Hg2Cd2TeSe3 [#5]
functional: r2SCAN+rVV10
G-modulus: 13 GPa
tensile modulus: 37 GPa

SrIrGe3 [#107]
functional: r²SCAN
G-modulus: 46 GPa
tensile modulus: 119 GPa

CaPtP [#194]
functional: r2SCAN+rVV10
G-modulus: 43 GPa
tensile modulus: 114 GPa

ZrRh2Cu [#225]
functional: r²SCAN
G-modulus: 48 GPa
tensile modulus: 133 GPa

Zn5TeSe4 [#119]
functional: r2SCAN+rVV10
G-modulus: 29 GPa
tensile modulus: 75 GPa

TiNi6Ga [#123]
functional: PBEsol
G-modulus: 93 GPa
tensile modulus: 244 GPa

Sc2CdC [P63/mmc]
functional: r²SCAN
G-modulus: 41 GPa
tensile modulus: 105 GPa

Pr2C2Te [#15]
functional: r²SCAN
G-modulus: 19 GPa
tensile modulus: 52 GPa